DFT results

optB88-vdW on rev-vdW-DF2 geometries run on OH-covered (0001) face of α-Al2O3 bearing 15.3 bridging OH groups per square nanometre, ordered monolayer of the aminosilane C12H29NSi (O-H* + R-SiMe2(NMe2) → O-SiMe2R* + HNMe2, R = octyl), packing density 3.41 molecules/nm², 2 per supercell (remark: this kind of calculation missed its lab check; such changes were mostly too negative) finished: Φ_coated − Φ_uncoated (step in E_vac at zero band bending) = 0.50 eV
rev-vdW-DF2 run on bare Co(0001), ordered monolayer of the thiol C2H6S (R-SH → RS* + ½ H2, R = ethyl), 5.44 molecules per nm², 2 per cell (remark: this kind of calculation missed its lab check; such changes were mostly too negative) finished: work function difference (coated minus uncoated) = -1.79 eV
rev-vdW-DF2 run on bare Cu(111), ordered monolayer of the phosphonic acid C11H25O3P (R-PO(OH)2 → RPO3H* + ½ H2, R = undecyl), 4.55 molecules per nm², 1 per cell (remark: this kind of calculation missed its lab check; such changes were mostly too negative) finished: work function difference (coated minus uncoated) = -1.04 eV
optB88-vdW on rev-vdW-DF2 geometries run on bare (100)-oriented TiN surface, ordered monolayer of the thiol C6H6S (R-SH → RS* + ½ H2, R = phenyl), packing density 3.2 molecules/nm², 2 per supercell (remark: this kind of calculation missed its lab check; such changes were mostly too negative; noisy by about 0.05 eV) finished: work function difference (coated minus uncoated) = 1.04 eV
optB88-vdW on rev-vdW-DF2 geometries run on pristine m-HfO2(001), ordered monolayer of the carboxylic acid C13H26O2 (R-COOH → RCOO* + H*, R = dodecyl, H* on a surface anion), packing density 2.53 molecules/nm², 2 per supercell (remark: this kind of calculation missed its lab check; such changes were mostly too negative; includes a rearrangement of the surface) finished: Φ_coated − Φ_uncoated (step in E_vac at zero band bending) = -1.75 eV
rev-vdW-DF2 run on bare (101)-oriented anatase TiO2 substrate, ordered monolayer of the thiol C11H22S (R-SH → RS* + H*, R = undec-10-enyl, H* on a surface anion), packing density 3.45 molecules/nm², 2 per supercell (remark: this kind of calculation missed its lab check; such changes were mostly too negative; protons moved, so the layer isn't quite the equation's product) finished: Φ_coated − Φ_uncoated (step in E_vac at zero band bending) = -1.35 eV
r2SCAN+rVV10 on rev-vdW-DF2 geometries run on bare (110)-oriented molybdenum surface, ordered monolayer of the amine C6H7N (R-NH2 → RNH2*, R = phenyl), packing density 3.58 molecules/nm², 1 per supercell (remark: this kind of calculation missed its lab check; such changes were mostly too negative) finished: work function difference (coated minus uncoated) = -1.84 eV
rev-vdW-DF2 run on bare (111)-oriented Cu2O surface, ordered monolayer of the alcohol C4H10O (R-OH → RO* + H*, R = butyl, H* on a surface anion), packing density 3.23 molecules/nm², 1 per supercell (remark: this kind of calculation missed its lab check; such changes were mostly too negative; a non-stoichiometric surface may be more stable; protons moved, so the layer isn't quite the equation's product; includes a rearrangement of the surface) finished: Φ_coated − Φ_uncoated (step in E_vac at zero band bending) = -1.88 eV
r2SCAN+rVV10 on rev-vdW-DF2 geometries run on bare (110)-oriented tungsten surface, ordered monolayer of the phosphonic acid C2H7O3P (R-PO(OH)2 → RPO3H* + ½ H2, R = ethyl), packing density 4.72 molecules/nm², 1 per supercell (remark: this kind of calculation missed its lab check; such changes were mostly too negative) finished: work function difference (coated minus uncoated) = -3.25 eV